Simulation summary

Crystal  Space group  System  Method  Remark  Result
an extra Mo atom in amorphous Nb2O5  -  charge +4, mean over cells' lowest sites  r²SCAN  this method missed its lab check; a learned potential made the glass; charge or spin leaves the guest in some cells  nearest-neighbour distance from Mo 1.71 Å
excess Mo atom dissolved in fluorosilicate glass (SiOF) at 7% F  -  defect charge +2, energetically preferred site of each cell, arithmetic mean over cells  r²SCAN  this method missed its lab check; the glass is a bond-switching model  nearest-neighbour distance from Mo 2.17 Å
Mo_i in amorphous Al<sub>2</sub>O<sub>3</sub>  -  defect charge +2, energetically preferred site of each cell, arithmetic mean over cells  r²SCAN  this method missed its lab check; a learned potential made the glass  nearest-neighbour distance from Mo 2.10 Å
an extra Mo atom in hydrogenated amorphous silicon nitride (SiN:H) with 20% H  -  charge 0, mean over cells' lowest sites  r²SCAN  this method missed its lab check; the glass is a bond-switching model  nearest-neighbour distance from Mo 1.72 Å
Mo_i in amorphous La<sub>2</sub>O<sub>3</sub>  -  defect charge +5, energetically preferred site of each cell, arithmetic mean over cells  r²SCAN  this method missed its lab check; a learned potential made the glass  nearest-neighbour distance from Mo 1.87 Å
an extra Mo atom in silicon-rich hydrogenated amorphous silicon nitride (SiN:H) with 13% H  -  charge +4, mean over cells' lowest sites  r²SCAN  this method missed its lab check; the glass is a bond-switching model; charge or spin leaves the guest in some cells  nearest-neighbour distance from Mo 1.82 Å
an extra Mo atom in amorphous HfAl2O5  -  charge +4, mean over cells' lowest sites  r²SCAN  this method missed its lab check; a learned potential made the glass  nearest-neighbour distance from Mo 2.01 Å
Ru  P63/mmc  Mo on Ru's site at the basal ⟨a⟩ edge dislocation, Burgers vector 1/3⟨11-20⟩, line along ⟨1-100⟩, glide plane (0001), one defect per 9.3 Å of line  GGA-PBEsol  -  nearest-neighbor distance of Mo in the bulk 2.64 Å; net charge on the molybdenum atom from Löwdin population analysis, in the bulk 0.18 e
an extra Mo atom in amorphous Si2N2O  -  charge +1, mean over cells' lowest sites  r²SCAN  this method missed its lab check; a learned potential made the glass; the guest binds to a flaw of the glass in some cells  nearest-neighbour distance from Mo 1.92 Å
cubic W  Im-3m, No. 229  substitutional Mo on the W site at the 1/2⟨111⟩ 71° mixed dislocation, 1/2⟨111⟩(110) slip system, dislocation line along ⟨111⟩, one defect every 8.2 Å along the dislocation  GGA-PBEsol  -  d<sub>NN</sub>(Mo) at the dislocation core 2.46 Å; q_Löwdin(Mo) at the dislocation core 0.09 e; distance from the dislocation core center to the most stable site 1.3 Å; ΔV/V (Voronoi) of its most favorable site in the clean core -2.9 %
cubic Rh  Fm-3m, No. 225  molybdenum replacing rhodium at the 60-degree (1/2)⟨110⟩ dislocation, 1/2⟨110⟩(111) slip system, dislocation line along ⟨110⟩, one defect every 8.0 Å along the dislocation  GGA-PBEsol  -  nearest-neighbor distance of Mo in the bulk 2.64 Å; net charge on the molybdenum atom from Löwdin population analysis, in the bulk 0.26 e
Mo_i in amorphous Zr<sub>2</sub>Al<sub>2</sub>O<sub>7</sub>  -  defect charge +4, energetically preferred site of each cell, arithmetic mean over cells  r²SCAN  this method missed its lab check; a learned potential made the glass  nearest-neighbour distance from Mo 1.92 Å
Mo interstitial in hydrogenated amorphous silicon (a-Si:H, 10 at.% H)  -  defect charge +2, energetically preferred site of each cell, arithmetic mean over cells  r²SCAN  this method missed its lab check; a learned potential made the glass; charge or spin leaves the guest in some cells  nearest-neighbour distance from Mo 2.15 Å
an extra Mo atom in hydrogenated amorphous carbon (a-C:H) with 36% H  -  charge 0, mean over cells' lowest sites  r²SCAN  this method missed its lab check; the glass is a bond-switching model; an electronic state is unsure  nearest-neighbour distance from Mo 1.92 Å
hexagonal Co  P6<sub>3</sub>/mmc, No. 194  substitutional Mo on the Co site at a prismatic ⟨a⟩ edge dislocation, b = 1/3⟨11-20⟩, line direction [0001], slip plane (1-100), one defect per 8.2 Å of dislocation line  RPBE  -  nearest-neighbor distance of Mo in the bulk 2.54 Å; net charge on the molybdenum atom from Löwdin population analysis, in the bulk -0.10 e; Hirshfeld-projected atomic moment of molybdenum at a bulk site, away from the dislocation 0.69 μ_B
an extra Mo atom in porous organosilicate glass (SiCOH) with two methyl groups to three Si  -  charge +1, mean over cells' lowest sites  r²SCAN  this method missed its lab check; the glass is a bond-switching model  nearest-neighbour distance from Mo 1.69 Å